Calculated properties

We ran HSE06-D3(BJ)//r2SCAN+rVV10 with a ωB97M-V cluster correction on the etch step (*O)SiF3 + *Si-F → *O-*Si + SiF4(g) (SiF4 leaving, with a neighbour's F; once the site has reacted with 2 HF) on a-SiO2 surface at a coverage of 4.1 F nm⁻² (at the silicon atom originally bound to fluorine at 1.56, 1.57 and 1.57 Å and to oxygen at 1.60 Å, with the 1.60 Å bond being cleaved, 1.45 nm² slab model) (remark: not checked against measurements; one patch of a glass that a learned potential made; one site of one small amorphous model; the surface is metastable, as it has a lower form) and found that its ΔEr with products still adsorbed is 2.13 eV.

When the gas-phase dissociative electron attachment e⁻ + Co(CO)(NO)(NMe3) → Co(CO)(NMe3) + NO⁻ is calculated with ωB97M-V//ωB97X-D3(BJ) (remark: not checked against measurements; spin-contaminated), the Eth (thermochemical, 0 K) is 1.51 eV.

We ran RPBE on r2SCAN geometries on Fe on Si's site in Ni3Si [Pm-3m] (remark: not checked against measurements) and found that its heat of solution of iron (references: bulk Fe and bulk Si) is 1.73 eV.

We ran r2SCAN molecular dynamics on the recoil ejection of F from the surface of pristine Al(111) after an uptake of 3.6 F atoms nm⁻² (outermost F atom with 1 F-Al bond to the surface, 7.732 eV recoil along the outward surface normal, 0.83 nm² cell, 0 K, single trajectory) and found that its force on fluorine directed back towards the surface at 6.33 fs is 4.07 eV/Å, its force on fluorine directed back towards the surface at 13.78 fs is 3.21 eV/Å, its force on fluorine directed back towards the surface at 21.23 fs is 2.34 eV/Å, its force on fluorine directed back towards the surface at 32.03 fs is 1.49 eV/Å, its force on fluorine directed back towards the surface at 44.91 fs is 0.67 eV/Å and its force on fluorine directed back towards the surface at 59.46 fs is 0.33 eV/Å.

When a nearest-neighbor Vac_Sb–Be_Ga pair in zincblende gallium antimonide [F-43m] (charge 0, Cs symmetry, local vibrational mode: the highest of 3) is calculated with RPBE at r2SCAN's lattice, the vibrational wavenumber in the harmonic approximation using a cell with 64 sites and a single k point is 533 1/cm.

When a single In adatom on W(100) is calculated with RPBE (remark: the same calculation in r2SCAN+rVV10 missed its lab check on barriers), the hopping diffusion barrier E_hop along the lowest-barrier direction is 0.606 eV, the surface migration energy by the hopping mechanism, second easiest direction is 0.886 eV and the activation energy for adatom exchange with a surface atom is 1.501 eV.

When the reaction Ru(dmbd)(CO)3* → Ru(CH3C(CH2)C(CH2)CH2)(CO)3* + H* on Al-terminated RuAl(100) precovered with 16.1 H per nm² (1.61 nm² cell, dmbd: 2,3-dimethylbutadiene) is calculated with optB88-vdW//rev-vdW-DF2 (remark: the same calculation in rev-vdW-DF2 missed its lab check on clean surfaces' barriers), the activation energy from the adsorbed reactant is 0.78 eV, the apparent activation barrier, referenced to the gas-phase reactant is -1.70 eV and the change in apparent activation energy relative to the clean surface, both measured from the gas phase is -1.05 eV.

We ran HSE06 hybrid DFT on an O vacancy near the interface of a-Al2O3 on In2O3(001) in the bixbyite (Ia-3) structure (at a depth of 3.1 Å in amorphous Al2O3 from interface 2, 3-fold coordinated by Al) (remark: one site in one model) and found that its integrated spin density in charge state +2 is 0.00 μB and its shortest Al-Al distance across the vacancy in charge state +2 is 4.05 Å.

We ran r2SCAN+rVV10 on the reaction S-S + NH3 → S-NH2 + H-S of one molecule with one S-S bond in GeS2 in non-crystalline form (at one 2.05 Å bond picked for a low transition state and for a low product, with the attacked S bonded to 1 S and 1 Ge, and the leaving S to 1 S and 1 Ge at an angle of 104° to the bond) (remark: barely checked against measurements; a learned potential made the glass; other bonds change too; probably about 0.2 eV too low, to judge by coupled cluster on molecules) and found that its barrier height ΔE‡ relative to the infinitely separated molecule and glass is 0.43 eV.

When an O vacancy holding one H (charge 0; as H on metal; the missing O was bonded to 1 In and 2 Ga; nearest metals Ga at 1.7 Å, Ga at 1.7 Å, Zn at 2.9 Å, In at 3.4 Å and Zn at 3.5 Å) in amorphous InGaZnO4 generated with a cooling rate of 270 K/ps is calculated with LAK on r2SCAN geometries (remark: not checked against measurements; a learned potential made the glass; this form is never the stable one in HSE06), the standard deviation of the complete electron paramagnetic resonance line shape from hyperfine coupling to indium, gallium and hydrogen nuclei is 386.9 mT, the overall ESR hyperfine broadening from In, Ga and H nuclei (standard deviation σ, single dominant nucleus excluded) is 10.0 mT and the spin participation ratio (as a fraction of a cell of about 170 atoms) is 0.043.

We ran r2SCAN meta-GGA on a nearest-neighbor C_B–Al_B pair in hexagonal boron nitride (defect charge -1, lattice constants taken from experiment) and found that its N Bader charge (one atom, 1.0 Å from the defect center) is -1.84 e, its N Bader charge (one atom, 1.8 Å from the defect center) is -2.24 e, its N Bader charge (one atom, 2.2 Å from the defect center) is -1.82 e, its mean Bader charge per atom for 2 B atoms lying 2.2 Å from the defect center is 2.21 e, its N Bader charge (one atom, 2.3 Å from the defect center) is -2.24 e and its B Bader charge (one atom, 2.7 Å from the defect center) is 1.11 e.

When an O atom (bonded to 2 Ga and 2 Zn; to 1 Ga and 2 Zn without the defect; 2.87 Å from the defect) at an O vacancy with one H 2.9 Å away (charge -1; as H on metal; the missing O was bonded to 2 In and 2 Ga; the metals nearest to the vacant site are Zn at 0.9 Å, In at 2.2 Å, In at 2.4 Å, Ga at 2.6 Å and Zn at 3.4 Å) in amorphous oxide with a metal composition of In:Ga:Zn = 2:3:1 is calculated with r2SCAN meta-GGA (remark: such values missed their lab check; a learned potential made the glass; metals trap two of the electrons, and in HSE06 such forms are almost never as stable as charge +1), the ¹⁷O C_Q is -3.61 MHz and the electric-field-gradient (EFG) asymmetry η is 0.50.

We ran r2SCAN meta-GGA on an O atom (bonded to 1 In, 1 Ga and 2 Zn at 1.86 to 2.44 Å) in amorphous oxide with a metal composition of In:Ga:Zn = 3:2:1 (defect-free, melt-quenched sample 7) (remark: such values missed their lab check; a learned potential made the glass) and found that its ¹⁷O C_Q is -1.63 MHz and its electric-field-gradient (EFG) asymmetry η is 0.16.

When As on Se's site in zinc-blende ZnSe [F-43m] (charge -1, no free-carrier scattering, 1e20 defects/cm³) is calculated with HSE06 (partly with r2SCAN force constants) + T-matrix and Boltzmann transport (remark: the same calculation in r2SCAN missed its lab check on dopants that give free carriers; the change in the bonds probably reaches beyond the atoms calculated), the average phonon-defect relaxation rate 1/τ at 0.5 THz, mass mismatch only is 7e-05 ns⁻¹, the average phonon-defect relaxation rate 1/τ at 1 THz, mass mismatch only is 0.0014 ns⁻¹, the average phonon-defect relaxation rate 1/τ at 1.5 THz, mass mismatch only is 0.011 ns⁻¹, the average phonon-defect relaxation rate 1/τ at 2 THz, mass mismatch only is 0.055 ns⁻¹ and the average phonon-defect relaxation rate 1/τ at 3 THz, mass mismatch only is 0.056 ns⁻¹.

When the etch step CH3F(g) → CH3 (on 2 Ni) + F (on 2 Ni) (CH3F breaking its C-F bond) on clean (100) surface of nickel (0.96 nm² supercell) is calculated with rev-vdW-DF2//r2SCAN+rVV10 (remark: not checked against measurements), the reactant adsorption energy before reaction (negative means binding) is -0.19 eV and the energy of the product relative to the separated reactants is -1.24 eV.

When Ti–O bond cleavage in Ti(OH)3-OTi(OH)3 (TiO2 cluster model) by HF2⁻ and NH4⁺ in aqueous solution (3 extra explicit H2O, [preassociated etchant] = 1 M, via initial coordination of the entering group to the metal) is calculated with ωB97M-V/SMD//B3LYP-D4 (remark: this method missed its lab check; B3LYP-D4 and ωB97M-V disagree, so the saddle may be misplaced; the metal has fewer neighbors than in many solids, so may react far more easily than its film; the metal may hold too few waters; ωB97M-V's barriers on metals are below measured ones; forms with a further bridge, which can be much lower, were left out), the gas-phase electronic contribution to ΔG‡ at 25 °C is 82.6 kJ/mol, the contribution of implicit solvation to the free energy of activation at 25 °C is -19.8 kJ/mol, the ZPE contribution to ΔG‡ at 25 °C is -2.2 kJ/mol and the thermal enthalpy contribution to ΔG‡ at 25 °C is -3.5 kJ/mol.

We ran a mean-field microkinetic model on optB88-vdW//rev-vdW-DF2 (worse than guessing on published processes) on thermal atomic layer deposition of Co on Co(0001) using Co2(CO)8, O2 and NH3, pulsed in that order (doses: 10 Pa for 2 s then 100 Pa for 10 s then 100 Pa for 10 s, with 5 s purges) (remark: this model missed its lab check; the model has no sink for the precursor's carbon, so any that stays limits growth; unlimited, CVD-like growth from an endless supply of gas, with solid C favoured) and found that its net Co deposition per ALD cycle at 300 °C is 170000 atoms/nm² and its net Co deposition per ALD cycle at 400 °C is 160000 atoms/nm².

We ran HSE06 on r2SCAN+rVV10 geometries on the antipolar Pbca phase of HfO2 with Y substituted on 6.25% of the cation sites and 1.56% of the O sites vacant for charge compensation (coherent with the (001) plane of the polar phase at 0% biaxial strain, in its own most stable orientation, one SQS supercell (Hf30Y2O63)) (remark: not checked against measurements) and found that its calculated band gap (counting any defect levels) is 5.54 eV.

We ran ωB97X-D3(BJ) on the abstraction reaction Nb(CH3)3Cl2 + O → Nb(CH2)(CH3)2Cl2 + OH in the gas phase (remark: a species has a lower, rearranged form) and found that its entropy change of the reaction at 298 K and 1 bar is 36.1 J/(mol K) and its ΔZPVE from reactants to products is -12.0 kJ/mol.

We ran HSE06 hybrid DFT on Rh_Zn in ordered ZnSe0.25S0.75 [P-43m] (ordered compound, μi set to the pure elements) (remark: a hybrid suits this metal reservoir poorly; not checked against measurements) and found that its defect formation energy E^f for a mid-gap Fermi level is 2.09 eV, its energetically most favorable charge state, Fermi level halfway between VBM and CBM is 0.00 e, its formation energy at the VBM for charge state +1 is 1.60 eV, its formation energy at the VBM for charge state 0 is 2.09 eV and its formation energy at the VBM for charge state -1 is 4.23 eV.

We ran r2SCAN meta-GGA on an O atom (bonded to 3 Ga; 2.71 Å from the defect) at an O vacancy with one H 4.0 Å away (charge +1; as H on metal; the missing O was bonded to 3 Ga; the metals nearest to the vacant site are Ga at 1.7 Å, Ga at 2.1 Å, Ga at 2.4 Å, Ga at 3.0 Å and Ga at 3.4 Å) in Ga-Zn-O in the amorphous phase (Ga:Zn at. ratio 5:1) (remark: such values missed their lab check; a learned potential made the glass; includes a lasting rearrangement of the glass) and found that its ¹⁷O C_Q is 5.49 MHz and its electric-field-gradient (EFG) asymmetry η is 0.23.

We ran HSE06 on r2SCAN geometries on an O atom (bonded to 3 Ga; 2.96 Å from the defect) at an O vacancy (charge 0; the missing O was bonded to 3 Ga; nearest metals Ga at 1.6 Å, Ga at 1.8 Å, Ga at 2.1 Å, Ga at 3.1 Å and Ga at 3.3 Å) in am-Ga2O3 (remark: such values missed their lab check; a learned potential made the glass) and found that its ¹⁷O C_Q is 6.10 MHz.

When a free-standing (001) film of 6 cation layers cut from monoclinic (P21/c) ZrO2 (2×1 cell, bare, doped with 2 Ga for Zr and 1 O vacancy per 54 Å² cell, dopants in the outermost cation layer) is calculated with one-shot HSE06 on r2SCAN+rVV10 orbitals and geometries (remark: not checked against measurements; the k-mesh can miss a band edge), the dopant-side surface ionization potential is 8.67 eV, the VBM depth below the far-side vacuum level is 8.70 eV, the depth of the conduction band minimum below the vacuum level of the face near the dopants is 3.40 eV, the electron affinity (EA) at the face farther from the dopants is 3.43 eV and the calculated band gap (counting any surface states) is 5.27 eV.

We ran RPBE//rev-vdW-DF2 on the reaction Si(CH3)3(OC(CH3)(CHC(CH3)(O)))* → Si(CH3)2(OC(CH3)(CHC(CH3)(O)))* + CH3* on Cu(111) (remark: not checked against measurements) and found that its ΔrE for separately adsorbed species is 1.20 eV.